PBE gives Cs₅NaSe₃ in P6̄2m, hexagonal a density of 3.544 g/cm^3, a mean distance to the closest neighbouring atom of 3.287 Å, a lattice parameter along the a axis of 9.726 Å, a lattice constant c of 5.288 Å and a mean radius of the first coordination shell around the cesium site of 3.736 Å.

PBE predicts that spinel ZnIn2O4 in Fd-3m (+0.5% biaxial strain in the (001) plane) has a density of 6.396 g/cm^3, a mean distance to the closest neighbouring atom of 2.102 Å, a minimum first-shell coordination distance d_min of O of 2.061 Å, a longest O bond length in the first coordination shell of 2.215 Å and a lattice strain Δd/d0 of the (001) planes of -0.539 %.